Calculated properties

[rVV10] triclinic MoN2F4 (P-1), ε_[100] = -1.6%, uniaxial (remark: without LO-TO splitting): ω_max(Γ) = 2321 cm-1
[r2SCAN] orthorhombic tantalum vanadium iridium oxide (TaVIr2O8) (Immm), (001) plane strained biaxially by +0.5%: longest Ir bond length in the first coordination shell = 2.016 Å, strain perpendicular to the (001) plane = -0.199 %
[PBEsol] Hf2SnC (R3m): mean atomic volume = 17.0 Å3/atom
[r2SCAN] tetragonal Rb2TiBrCl5 (I4mm) (remark: doubtful): conduction-band effective mass = 2.56 m0
[LDA] cubic rubidium ruthenium bromide (Rb2RuBr6) (Fm-3m): net magnetization = 0.22 μB per atom
[Stillinger-Weber (force field)] monoclinic Cd4Hg2Se4TeS (Cm): isotropic shear modulus μ (Hill approximation) = 25.77 GPa, polycrystalline Young's modulus (Hill) = 66.36 GPa, maximum zone-centre phonon frequency ω_max of the modelled cell = 341.9 cm-1, energy of mixing ΔE_mix (reference states: Cd2HgSe2Te and Cd2HgSe2S, both in space group Cm) = 5.469 meV per atom, Poisson's ratio (Hill) = 0.288, isotropic aggregate V_P = 3.647 km s⁻¹
[PET-OMAD-S (machine-learned potential)] NaCl-type MgTe: compression modulus = 53 GPa
[B3PW91] In5GaSb6 (P3m1): theoretical bandgap energy = 0.37 eV